DFT results

SiF(ads) on RuSi(110) (CsCl structure type), mixed Ru–Si termination (periodic surface cell of 0.97 square nanometres) was studied in rev-vdW-DF2 (remark: not checked against measurements), where its mean formation energy per adsorbate (1.0 per nm², against HF(g), SiH4(g) and H2(g)) equals -1.82 eV, its mean formation energy per adsorbate (4.1 per nm², against HF(g), SiH4(g) and H2(g)) equals -1.80 eV and its mean formation energy per adsorbate (8.2 per nm², against HF(g), SiH4(g) and H2(g)) equals -1.71 eV.
Within r2SCAN+rVV10//rev-vdW-DF2, NH overlayer on Ru(10-11) (periodic surface cell of 0.93 square nanometres) (remark: at best metastable in rev-vdW-DF2; lies above a mixture of thinner and denser layers in rev-vdW-DF2) is found to have a mean formation energy per adsorbate (14.0 per nm², against NH3(g) and H2(g)) of 0.06 eV.
C/δ-Ni2Si(100), Ni-terminated, axes b < a < c (periodic surface cell of 1.05 square nanometres) was studied in r2SCAN+rVV10//rev-vdW-DF2 (remark: not checked against measurements; the surface itself rearranges; may be far too high, as forms that rebuild the surface were set aside), where its mean formation energy per adsorbate (7.6 per nm², against CH4(g) and H2(g)) equals 2.94 eV.
Within r2SCAN+rVV10//rev-vdW-DF2, CH3O overlayer on Rh(211) (periodic surface cell of 1.07 square nanometres) (remark: the surface itself rearranges; may be far too high, as forms that rebuild the surface were set aside; the slab's lower magnetic state isn't used) is found to have a mean formation energy per adsorbate (14.1 per nm², against CH4(g), H2O(g) and H2(g)) of 1.76 eV.
I-covered Al3Ta(110) surface with Al termination (atomic I adlayer) (periodic surface cell of 1.4 square nanometres) was studied in r2SCAN+rVV10//rev-vdW-DF2 (remark: not checked against measurements), where its mean formation energy per adsorbate (6.5 per nm², against I2(g)) equals -1.51 eV.
the N-terminated (10-11) surface of ε-phase TaN with a layer of adsorbed O atoms (periodic surface cell of 1.12 square nanometres) was studied in optB88-vdW//rev-vdW-DF2 (remark: not checked against measurements), where its mean formation energy per adsorbate (0.9 per nm², against O2(g)) equals -4.79 eV, its mean formation energy per adsorbate (3.6 per nm², against O2(g)) equals -4.73 eV and its mean formation energy per adsorbate (5.4 per nm², against O2(g)) equals -4.36 eV.
Within r2SCAN+rVV10//rev-vdW-DF2, N(CH3)2(ads) on tetragonal MoSi2(112), Si termination (periodic surface cell of 1.24 square nanometres) (remark: not checked against measurements) is found to have a mean formation energy per adsorbate (0.8 per nm², against CH4(g), NH3(g) and H2(g)) of 0.79 eV, a mean formation energy per adsorbate (1.6 per nm², against CH4(g), NH3(g) and H2(g)) of 0.80 eV, a mean formation energy per adsorbate (2.4 per nm², against CH4(g), NH3(g) and H2(g)) of 0.85 eV, a mean formation energy per adsorbate (3.2 per nm², against CH4(g), NH3(g) and H2(g)) of 0.89 eV, a mean formation energy per adsorbate (4.0 per nm², against CH4(g), NH3(g) and H2(g)) of 0.95 eV and a mean formation energy per adsorbate (4.8 per nm², against CH4(g), NH3(g) and H2(g)) of 1.03 eV.
Within optB88-vdW//rev-vdW-DF2, Co/Si-terminated CoSi(100) with an adlayer of N atoms (periodic surface cell of 1.17 square nanometres) (remark: not checked against measurements) is found to have a mean formation energy per adsorbate (0.9 per nm², against N2(g)) of -0.09 eV and a mean formation energy per adsorbate (3.4 per nm², against N2(g)) of -0.01 eV.
a layer of Br atoms adsorbed on Sc/Si-terminated ScSi(010) (lattice constants c < a < b) (periodic surface cell of 1.16 square nanometres) was studied in RPBE//rev-vdW-DF2 (remark: not checked against measurements; the program warned about an electronic state), where its mean formation energy per adsorbate (0.9 per nm², against Br2(g)) equals -2.86 eV, its mean formation energy per adsorbate (2.6 per nm², against Br2(g)) equals -2.74 eV, its mean formation energy per adsorbate (3.4 per nm², against Br2(g)) equals -2.71 eV, its mean formation energy per adsorbate (5.2 per nm², against Br2(g)) equals -2.51 eV, its mean formation energy per adsorbate (6.0 per nm², against Br2(g)) equals -2.41 eV and its mean formation energy per adsorbate (6.9 per nm², against Br2(g)) equals -2.33 eV.
O-adatom-covered TiSi(210) (Si-terminated, axes b < c < a) (periodic surface cell of 0.97 square nanometres) was studied in rev-vdW-DF2 (remark: not checked against measurements; the surface itself rearranges; at best metastable in rev-vdW-DF2; lies above a mixture of thinner and denser layers in rev-vdW-DF2; may be far too high, as forms that rebuild the surface were set aside), where its mean formation energy per adsorbate (17.4 per nm², against O2(g)) equals -3.72 eV.
F-covered Mo5Si3(110) surface with Si termination (atomic F adlayer) (periodic surface cell of 1.01 square nanometres) was studied in RPBE//rev-vdW-DF2 (remark: not checked against measurements), where its mean formation energy per adsorbate (1.0 per nm², against F2(g)) equals -3.63 eV, its mean formation energy per adsorbate (4.0 per nm², against F2(g)) equals -3.56 eV, its mean formation energy per adsorbate (6.0 per nm², against F2(g)) equals -3.51 eV, its mean formation energy per adsorbate (8.0 per nm², against F2(g)) equals -3.44 eV, its mean formation energy per adsorbate (9.9 per nm², against F2(g)) equals -3.40 eV and its mean formation energy per adsorbate (11.9 per nm², against F2(g)) equals -3.34 eV.
Al(CH3) overlayer on Mo(110) (periodic surface cell of 1.12 square nanometres) was studied in r2SCAN+rVV10//rev-vdW-DF2 (remark: not checked against measurements), where its mean formation energy per adsorbate (0.9 per nm², against Al(s), CH4(g) and H2(g)) equals -0.65 eV, its mean formation energy per adsorbate (3.6 per nm², against Al(s), CH4(g) and H2(g)) equals -0.89 eV, its mean formation energy per adsorbate (7.1 per nm², against Al(s), CH4(g) and H2(g)) equals -0.93 eV, its mean formation energy per adsorbate (8.9 per nm², against Al(s), CH4(g) and H2(g)) equals -0.90 eV, its mean formation energy per adsorbate (9.8 per nm², against Al(s), CH4(g) and H2(g)) equals -0.77 eV and its mean formation energy per adsorbate (10.7 per nm², against Al(s), CH4(g) and H2(g)) equals -0.68 eV.
Within rev-vdW-DF2, CH3CH(CH2)CH3 on RhAl(110) with mixed Al/Rh termination (periodic surface cell of 1.01 square nanometres) (remark: not checked against measurements) is found to have a mean formation energy per adsorbate (1.0 per nm², against CH4(g) and H2(g)) of 2.28 eV, a mean formation energy per adsorbate (3.0 per nm², against CH4(g) and H2(g)) of 2.22 eV, a mean formation energy per adsorbate (4.0 per nm², against CH4(g) and H2(g)) of 2.21 eV, a mean formation energy per adsorbate (4.9 per nm², against CH4(g) and H2(g)) of 2.52 eV and a mean formation energy per adsorbate (5.9 per nm², against CH4(g) and H2(g)) of 3.06 eV.
Within r2SCAN+rVV10//rev-vdW-DF2, C adlayer on the W(110) surface (periodic surface cell of 1.14 square nanometres) (remark: the surface itself rearranges; lies above a mixture of thinner and denser layers in rev-vdW-DF2) is found to have a mean formation energy per adsorbate (8.8 per nm², against CH4(g) and H2(g)) of 1.06 eV and a mean formation energy per adsorbate (9.7 per nm², against CH4(g) and H2(g)) of 1.08 eV.
OH on Al3Sc(111) with mixed Al/Sc termination (periodic surface cell of 1.16 square nanometres) was studied in RPBE//rev-vdW-DF2 (remark: not checked against measurements), where its mean formation energy per adsorbate (0.9 per nm², against H2O(g) and H2(g)) equals -1.02 eV, its mean formation energy per adsorbate (3.4 per nm², against H2O(g) and H2(g)) equals -0.97 eV, its mean formation energy per adsorbate (6.9 per nm², against H2O(g) and H2(g)) equals -0.96 eV, its mean formation energy per adsorbate (10.3 per nm², against H2O(g) and H2(g)) equals -0.91 eV and its mean formation energy per adsorbate (13.8 per nm², against H2O(g) and H2(g)) equals -0.82 eV.
an adlayer of NiCp on Ni(111) (periodic surface cell of 1.32 square nanometres) was studied in rev-vdW-DF2 (remark: not checked against measurements; lies above a mixture of thinner and denser layers in rev-vdW-DF2), where its mean formation energy per adsorbate (2.3 per nm², against Ni(s), CH4(g) and H2(g)) equals 5.18 eV.
Within optB88-vdW//rev-vdW-DF2, an atomic I adlayer on the Si-terminated ZrSi2(021) surface (c < a < b) (periodic surface cell of 0.92 square nanometres) (remark: not checked against measurements) is found to have a mean formation energy per adsorbate (1.1 per nm², against I2(g)) of -1.88 eV, a mean formation energy per adsorbate (2.2 per nm², against I2(g)) of -1.84 eV, a mean formation energy per adsorbate (3.3 per nm², against I2(g)) of -1.73 eV, a mean formation energy per adsorbate (4.4 per nm², against I2(g)) of -1.64 eV, a mean formation energy per adsorbate (5.5 per nm², against I2(g)) of -1.57 eV and a mean formation energy per adsorbate (6.6 per nm², against I2(g)) of -1.49 eV.
Within r2SCAN+rVV10//rev-vdW-DF2, OH on CoSi2(110) with mixed Co/Si termination (periodic surface cell of 1.21 square nanometres) (remark: not checked against measurements; the surface itself rearranges) is found to have a mean formation energy per adsorbate (9.9 per nm², against H2O(g) and H2(g)) of -1.10 eV and a mean formation energy per adsorbate (11.5 per nm², against H2O(g) and H2(g)) of -1.05 eV.
Within rev-vdW-DF2, an adlayer of atomic Ti on Si-terminated C54-TiSi2(111) (1.36 nm² cell) (remark: not checked against measurements) is found to have a mean formation energy per adsorbate (0.7 per nm², against Ti(s)) of -0.23 eV, a mean formation energy per adsorbate (2.9 per nm², against Ti(s)) of -0.21 eV and a mean formation energy per adsorbate (17.6 per nm², against Ti(s)) of -0.03 eV.
Within optB88-vdW//rev-vdW-DF2, CH2CHCH2 on NiSi(111) with mixed Ni/Si termination (periodic surface cell of 1.16 square nanometres) (remark: not checked against measurements; the surface itself rearranges; lies above a mixture of thinner and denser layers in rev-vdW-DF2) is found to have a mean formation energy per adsorbate (4.3 per nm², against CH4(g) and H2(g)) of 2.17 eV.
SiCl overlayer on Ir(111) (periodic surface cell of 1.03 square nanometres) was studied in optB88-vdW//rev-vdW-DF2 (remark: at best metastable in rev-vdW-DF2), where its mean formation energy per adsorbate (10.7 per nm², against SiH4(g), HCl(g) and H2(g)) equals -2.05 eV.
Within rev-vdW-DF2, an adlayer of RhCp on Si-terminated MnP-type RhSi(011) (axes b < a < c) (periodic surface cell of 1.58 square nanometres) (remark: not checked against measurements; the surface itself rearranges) is found to have a mean formation energy per adsorbate (4.4 per nm², against Rh(s), CH4(g) and H2(g)) of 5.16 eV.
an adlayer of CN on Co(0001) (0.85 nm² cell) was studied in rev-vdW-DF2 (remark: not checked against measurements; the surface itself rearranges), where its mean formation energy per adsorbate (5.9 per nm², against CH4(g), NH3(g) and H2(g)) equals 2.09 eV and its mean formation energy per adsorbate (7.1 per nm², against CH4(g), NH3(g) and H2(g)) equals 2.22 eV.
Within r2SCAN+rVV10//rev-vdW-DF2, Cl-covered NiSi2(111) surface with Si termination (atomic Cl adlayer) (periodic surface cell of 1.15 square nanometres) (remark: not checked against measurements) is found to have a mean formation energy per adsorbate (0.9 per nm², against Cl2(g)) of -2.37 eV, a mean formation energy per adsorbate (3.5 per nm², against Cl2(g)) of -2.30 eV, a mean formation energy per adsorbate (5.2 per nm², against Cl2(g)) of -2.24 eV and a mean formation energy per adsorbate (7.8 per nm², against Cl2(g)) of -2.20 eV.
Within optB88-vdW//rev-vdW-DF2, CH3O on CoAl(110) with mixed Al/Co termination (periodic surface cell of 0.91 square nanometres) (remark: not checked against measurements; the surface itself rearranges) is found to have a mean formation energy per adsorbate (9.9 per nm², against CH4(g), H2O(g) and H2(g)) of 0.23 eV and a mean formation energy per adsorbate (11.0 per nm², against CH4(g), H2O(g) and H2(g)) of 0.38 eV.
Within r2SCAN+rVV10//rev-vdW-DF2, an adlayer of atomic H on Cu(111) (0.9 nm² cell) (remark: at best metastable in rev-vdW-DF2) is found to have a mean formation energy per adsorbate (20.0 per nm², against H2(g)) of -0.11 eV and a mean formation energy per adsorbate (22.2 per nm², against H2(g)) of 0.03 eV.
Mo/N-terminated β-Mo2N(001) with an adsorbed layer of CH3O (periodic surface cell of 1.08 square nanometres) was studied in rev-vdW-DF2 (remark: not checked against measurements), where its mean formation energy per adsorbate (9.3 per nm², against CH4(g), H2O(g) and H2(g)) equals 0.07 eV and its mean formation energy per adsorbate (11.1 per nm², against CH4(g), H2O(g) and H2(g)) equals 0.36 eV.
Within r2SCAN+rVV10//rev-vdW-DF2, I-covered Al3Ti(110) surface with Al termination (atomic I adlayer) (periodic surface cell of 1.4 square nanometres) (remark: not checked against measurements) is found to have a mean formation energy per adsorbate (5.7 per nm², against I2(g)) of -1.62 eV and a mean formation energy per adsorbate (6.4 per nm², against I2(g)) of -1.55 eV.
Within rev-vdW-DF2, the CN-covered Si-terminated HfSi(210) surface (cell axes b < c < a) (periodic surface cell of 1.07 square nanometres) (remark: not checked against measurements; at best metastable in rev-vdW-DF2; lies above a mixture of thinner and denser layers in rev-vdW-DF2) is found to have a mean formation energy per adsorbate (8.4 per nm², against CH4(g), NH3(g) and H2(g)) of 2.52 eV.
Within rev-vdW-DF2, an adlayer of atomic I on Al-terminated γ-TiAl(110) (1.37 nm² cell) (remark: not checked against measurements; may be far too high, as forms that rebuild the surface were set aside) is found to have a mean formation energy per adsorbate (8.8 per nm², against I2(g)) of -1.22 eV.
Within r2SCAN+rVV10//rev-vdW-DF2, an adlayer of atomic Hf on Hf/N-terminated HfN(100) (1.03 nm² cell) (remark: not checked against measurements; the program warned about an electronic state) is found to have a mean formation energy per adsorbate (1.0 per nm², against Hf(s)) of 2.28 eV.
Al/Ru-terminated RuAl(110) with an adlayer of Cl atoms (periodic surface cell of 1.01 square nanometres) was studied in RPBE//rev-vdW-DF2 (remark: not checked against measurements), where its mean formation energy per adsorbate (10.9 per nm², against Cl2(g)) equals -1.22 eV and its mean formation energy per adsorbate (11.8 per nm², against Cl2(g)) equals -1.08 eV.